Simulation summary

At the HSE06-D3(BJ)//r²SCAN+rVV10 level, the reaction [C4H9S]* + MoO2Cl2 → Cl* + [C4H9S]MoO2Cl at a full inhibitor layer of butanethiol (bound by BuSH → C4H9S* + H*; 0.7 per nm²) on dried a-SiO2 with strained, exposed Si sites and 1.4 free OH/nm² (1.45 nm² cell) (remark: not checked against measurements; one patch of a glass that a learned potential made; the slab has a lower form) shows an ETS relative to the separated reactants of 0.21 eV, an energy barrier with respect to the adsorbed state of 1.01 eV, a ΔE_rxn (separated reactants → adsorbed products) of -0.77 eV and an E(separated products) − E(separated reactants) of 0.23 eV. According to r²SCAN+rVV10, the reaction MoCl5 → MoCl4* + Cl* at a full inhibitor layer of butylphosphonic acid (bound by BuPO3H2 + OH* → PC4H10O3* + H2O; 5.4 per nm²) on a-Al2O3 (7.2 OH/nm²) (1.11 nm² cell) (remark: not checked against measurements; from a constrained structure, not a true saddle; one patch of a glass that a learned potential made; the reference layer relaxed to a lower form; the slab has a lower form) has an ETS relative to the separated reactants of 9.08 eV, an energy barrier with respect to the adsorbed state of 9.60 eV and an increase in TS energy caused by the inhibitor, relative to the uninhibited surface, each at its best site of 10.84 eV. According to optB88-vdW//r²SCAN+rVV10, the reaction SiH2(NEt2)2 → SiH(NEt2)2* + H* (SiH2(NEt2)2 = bis(diethylamino)silane) at a full inhibitor layer of aniline (bound by aniline → C6H6N* + ½ H2; 1.9 per nm²), less one molecule per cell, on bare ruthenium(0001) (1.57 nm² cell) (remark: not checked against measurements; from a constrained structure, not a true saddle) has an ETS relative to the separated reactants of -3.22 eV. According to optB88-vdW//r²SCAN+rVV10, the reaction Ru(C5H5)* + H2 → RuH(C5H5)* + H* (with that H on an atom that held the fragment) on amorphous Si3N4 with 4.3 NH2 and 4.3 NH per nm², carrying the product of N-H* + RuCp2 → N-Ru(C5H5)* + CpH (1.16 nm² cell) (remark: not checked against measurements; its edge-sharing tetrahedra may be unusually reactive; one patch of a glass that a learned potential made; the slab has a lower form) has an ETS relative to the separated reactants of 0.75 eV and a ΔE_rxn (separated reactants → adsorbed products) of -0.14 eV. According to rev-vdW-DF2//r²SCAN+rVV10, the reaction AlMe2(OiPr) → AlC4H10O* + CH3* (AlMe2(OiPr) = isopropoxodimethylaluminium) at a full inhibitor layer of butanethiol (bound by BuSH → C4H9* + S* + ½ H2; 2.7 per nm²), less one molecule per cell, on bare W(110) (1.48 nm² cell) (remark: not checked against measurements) has an ETS relative to the separated reactants of -1.83 eV, an energy barrier with respect to the adsorbed state of 0.23 eV, an increase in TS energy caused by the inhibitor, relative to the uninhibited surface, each at its best site of 0.72 eV and a ΔE_rxn (separated reactants → adsorbed products) of -2.11 eV. According to rev-vdW-DF2//r²SCAN+rVV10, the reaction Hf(NEtMe)4 → C12H31HfN4* + H* (by C-H scission; Hf(NEtMe)4 = tetrakis(ethylmethylamido)hafnium) at a full inhibitor layer of butanethiol (bound by BuSH → C4H9S* + ½ H2; 6.1 per nm²) on bare Cu(111) (1.48 nm² cell) (remark: not checked against measurements; a surface atom is drawn up, over an unknown barrier; from a constrained structure, not a true saddle) has an ETS relative to the separated reactants of 2.88 eV, an energy barrier with respect to the adsorbed state of 3.41 eV and an increase in TS energy caused by the inhibitor, relative to the uninhibited surface, each at its best site of 3.64 eV. At the r²SCAN+rVV10 level, the reaction Si-N + HCl → Si-Cl + H-N of one molecule with one Si-N bond in amorphous SiOCN with 11% H (modelled as Si40O40N18C10H14) (at one 1.72 Å bond picked as typical, with the attacked Si bonded to 2 O and 2 N, and the leaving N to 3 Si at angles of 122° and 127° to the bond) (remark: barely checked against measurements; the glass is a bond-switching model; probably about 0.2 eV too low, to judge by coupled cluster on molecules; the attacked bond doesn't fully break) shows an energy of the transition state with respect to the separated reactants (free molecule and glass) of 1.40 eV and a barrier to reaction from the molecule's energetically most favourable state beside the bond of 0.90 eV. At the PBE0-D3(BJ) on r²SCAN+rVV10 geometries level, the reaction Si-H + H2O → Si-OH + H2 of one molecule with one Si-H bond in Si40C44H60 model of a-SiC:H at 42 at% H (at one 1.49 Å bond picked for a low transition state, with the attacked Si bonded to H at 1.49, C at 1.86, C at 1.90 and C at 1.92 Å, and the leaving H to 1 Si) (remark: barely checked against measurements; the glass is a bond-switching model; probably about 0.2 eV too low, to judge by coupled cluster on molecules) shows an energy of the transition state with respect to the separated reactants (free molecule and glass) of 1.26 eV and a barrier to reaction from the molecule's energetically most favourable state beside the bond of 1.63 eV. At the ωB97M-V//r²SCAN+rVV10 level, the reaction [C4H9S]* + Hf(OtBu)4 → OtBu* + [C4H9S]Hf(OtBu)3 (Hf(OtBu)4 = tetrakis(tert-butoxo)hafnium) at a full inhibitor layer of butanethiol (bound by BuSH + OH* → C4H9S* + H2O; 3.3 per nm²) on amorphous HfO2 with 6.7 OH per nm² (1.19 nm² cell) (remark: not checked against measurements; from a constrained structure, not a true saddle; one patch of a glass that a learned potential made) shows an ETS relative to the separated reactants of 0.38 eV. At the rev-vdW-DF2//r²SCAN+rVV10 level, the reaction Mo(NtBu)2(NMe2)2 → Mo(NtBu)(NMe2)2* + NtBu* (Mo(NtBu)2(NMe2)2 = bis(tert-butylimido)bis(dimethylamido)molybdenum) on clean C54-TiSi2(001) surface (1.57 nm² cell) (remark: r2SCAN+rVV10 missed its lab check on barriers; a lower path may exist; other bonds change too; the slab has a lower form) shows an ETS relative to the separated reactants of -3.19 eV.